Calculations on the splitting of surface-bound (CH3)2NNH2 into surface-bound CH3N(CH2)NH2 and H on the iridium (111) surface already carrying 1.9 cyclopentadienyl ligands per square nanometer (1.61 nm² cell) with rev-vdW-DF2 (remark: this method missed its lab check on clean surfaces' barriers; the layer has a lower arrangement that the search missed) yield an activation barrier from the adsorbed reactant of 0.77 eV. Calculations on the gas-phase protolysis Ir(hfac)(CO)2 + HI → IrI(CO)2 + Hhfac (Hhfac: hexafluoroacetylacetone (enol), hfac: hexafluoroacetylacetonate) with PW6B95-D3(BJ)//ωB97X-D3(BJ) (remark: the same calculation in ωB97M-V missed its lab check on transition metals' reaction enthalpies) yield a reaction enthalpy at 298 K of 62.3 kJ/mol. Calculations on wz-CdSe (P6_3mc) with 2.78% In substitution on the Cd sublattice, 4.9×10²⁰ cm⁻³ (periodic array of neutral dopants, at the undoped r2SCAN+rVV10 lattice, no spin-orbit coupling) with LAK on r2SCAN geometries (remark: the same calculation in HSE06 missed its lab check) yield a computed change in the band gap (undoped host with as many electrons in jellium) of -0.003 eV, a rise of the absorption edge (undoped host with as many electrons in jellium) of 1.157 eV, an optical effective mass (undoped host with as many electrons in jellium) of 0.337 m_e and a unscreened plasma energy (undoped host with as many electrons in jellium) of 1.41 eV. With LDA on r2SCAN+rVV10 geometries, we obtain for a shorted capacitor of polar (Pca21) Hf0.5Zr0.5O2 (111) between Ir(111) electrodes (6 cation planes thick, ordered alloy, fcc Ir strained to fit the film, abrupt single-domain model, polarization counted from cubic fluorite, with 1/2 N added for each outermost cation at its top interface, polarized toward the top interface) (remark: not checked against measurements; includes any change in the interface's reconstruction) an energy change from the stoichiometric interface (relative to N2 at 0 K, uncorrected) of -0.22 eV per N added. Calculations on monolayer PtS2 supported on a monolayer of polar α-phase In2Se3 (2×2 on √3×√3 cells, rotated by 30°, the polar layer strained to fit, the polar layer's dipole away from PtS2, which lies on its sixfold side) with rev-vdW-DF2 (remark: not checked against measurements; sensitive to the choice of valence shells) yield an interlayer binding energy of 14.57 meV/Å² and an interlayer spacing between the facing atomic planes of 3.210 Å. With r2SCAN ΔSCF on HSE06 geometries, we obtain for an O atom (bonded to 4 Hf at 2.04 to 2.41 Å; 2.6 Å from the defect's centre; 3.4 Å into the amorphous HfO2 from the interface) at an O vacancy (charge 0; 2.7 Å into the amorphous HfO2 from the interface) in a stack of HfO2-on-silicon system with (001) substrate orientation (remark: atoms' shifts narrowly missed their lab check; one small model of the interface) a core-level O 1s binding-energy shift (relative to the same atom without the defect) of -0.01 eV. With HSE06, we obtain for a N-on-O substitution neighboring an interstitial H atom (N_O–H_i) in cubic yttrium(III) oxide (charge +1, spin 1/2, about C1 symmetry, nucleus: O with 4 Y at 2.19 to 2.31 Å, 4.55 Å from the atom with the most spin) (remark: this charge is never the stable one) a principal ¹⁷O hyperfine value (smallest in size) of -0.01 MHz, a principal ¹⁷O hyperfine value (middle in size) of 0.04 MHz, a principal ¹⁷O hyperfine value (largest in size) of -12.9 MHz and a core-polarization part of the isotropic ¹⁷O hyperfine coupling of 3.66 MHz. Calculations on In on Si's site near Si on Co's site in cubic cobalt disilicide (space group Fm-3m) with PBEsol + defect scattering theory (remark: not checked against measurements) yield a residual resistivity in the dilute limit of 8.23 μΩ cm per at.%. Calculations on the reaction Hf(CH3COO)* + Cl* + CH3COOH(g) → Hf(CH3COO)2* + HCl(g) at a top Hf atom (originally bonded to 4 O and 3 Cl) on chlorinated (-111)-oriented slab of monoclinic HfO2 with 9.2 × 10¹⁴ chlorine atoms per cm² (1.31 nm² cell) with r2SCAN+rVV10 (remark: not checked against measurements; includes the strain of a crowded layer; may include a rearrangement of the surface) yield a reaction energy of the ligand's uptake of -0.68 eV. With r2SCAN on r2SCAN+rVV10 geometries, we obtain for a Cl atom (bonded to 2 Ga of the surface; one of 2 alike) of reacted SiCl4 (split into Cl2Si (on O) and 2 × Cl (on Ga)) on bare β-Ga2O3(010) (coverage 0.73 per nm²) (remark: the surface is metastable, as it has a lower form; other products may be lower) a Bader charge of Cl (ground state) of -0.54 e, a Bader charge of Cl (with the core hole, counting its charge) of 0.09 e and an adsorbate's gain of Bader electrons with the core hole (which overstates the charge transfer) of 0.33. Calculations on a Ge-on-Al substitution neighboring a Hf-on-Al substitution (Ge_Al–Hf_Al) in aluminium nitride (charge +1, spin 1/2, about C1 symmetry, nucleus: Al with 4 N at 1.87 to 1.90 Å, 3.15 Å from the atom with the most spin) with HSE06 (remark: this charge is never the stable one) yield a quadrupole coupling eQVzz/h of ²⁷Al of -2.80 MHz, a field-gradient asymmetry η of 0.32, a net spin on the atom (in its Voronoi cell) of 0.010 electrons, a net s spin on the atom (in its PAW sphere) of 0.002 electrons, a net p spin on the atom (in its PAW sphere) of 0.003 electrons and a net d spin on the atom (in its PAW sphere) of 0.002 electrons. With r2SCAN+rVV10, we obtain for a single B adatom on clean NiAl(110) (remark: not checked against measurements) an adsorption energy from the free atom (negative if bound) of -5.635 eV.